DFT results

Calculations on an N dangling bond (backed by two Si and one Al) with Se in place of the N (charge 0; 1.4 Å into the amorphous Si3N4 from the interface at the metal face (0001) of Al0.25Ga0.75N; nearest its centre are Se at 0.0 Å, Si at 2.3 Å and Si at 2.3 Å) in a stack of Si3N4 on polar Al0.25Ga0.75N surfaces with PBEsol on HSE06 geometries (remark: atoms' shifts narrowly missed their lab check; one small model of the interface) yield a change in initial-state N 1s binding energy caused by the defect at one atom 3.5 Å from its centre of -0.05 eV.
With PBEsol on r2SCAN geometries, we obtain for a Ti vacancy (2.3 Å into the electrode from the electrode's outer plane that the polarization points towards; nearest its centre are N at 2.2 Å, N at 2.2 Å and N at 2.2 Å) in a stack of orthorhombic Hf0.5Zr0.5O2 thin film between (111)-oriented TiN electrodes, with 5.6 additional oxygen atoms per square nanometer (remark: atoms' shifts narrowly missed their lab check; one small model of the interface; the oxide has a head-to-head domain wall) a defect-induced ΔEB(N 1s) (initial state, averaged over 3 atoms 2.2 Å from the defect center, lower of 2 distinct values there) of -0.55 eV, a defect-induced N 1s XPS binding energy shift in the initial-state approximation, averaged over the 3 atoms forming the higher-valued of 2 sets located 2.2 Å from the center of the defect of -0.43 eV, a defect-induced ΔEB(Ti 2p) (initial state, averaged over 2 atoms 2.8 Å from the defect center, lower of 2 distinct values there) of 0.03 eV, an initial-state Ti 2p core-electron binding energy shift (ΔCEBE) induced by the defect on one atom lying 2.8 Å from its centre, the higher in value of 2 classes at that radius of 0.07 eV, a defect-induced ΔEB(Ti 2p) (initial state, averaged over 3 atoms 2.9 Å from the defect center, lower of 2 distinct values there) of 0.07 eV and an initial-state Ti 2p core-electron binding energy shift (ΔCEBE) induced by the defect on one atom lying 2.9 Å from its centre, the higher in value of 2 classes at that radius of 0.12 eV.
With PBEsol on HSE06 geometries, we obtain for a Si dangling bond (backed by three N) (charge -1; 5.2 Å into the amorphous Si3N4 from the interface at the N face (000-1) of GaN; nearest its centre are Si at 0.0 Å, N at 1.8 Å and N at 1.8 Å) in a stack of Si3N4 on polar GaN surfaces (remark: atoms' shifts narrowly missed their lab check; one small model of the interface) a change in initial-state N 1s binding energy caused by the defect at one atom 2.9 Å from its centre of -0.66 eV, a change in initial-state N 1s binding energy caused by the defect at one atom 3.0 Å from its centre of -0.45 eV, a change in Si 2p binding energy on introducing the defect (initial-state model, 2-atom average at 3.1 Å from the defect centre) of -0.50 eV, a change in initial-state N 1s binding energy caused by the defect at one atom 3.2 Å from its centre of -0.51 eV, a change in initial-state Si 2p binding energy caused by the defect at one atom 3.3 Å from its centre of -0.78 eV and a change in initial-state N 1s binding energy caused by the defect at one atom 3.5 Å from its centre of -0.41 eV.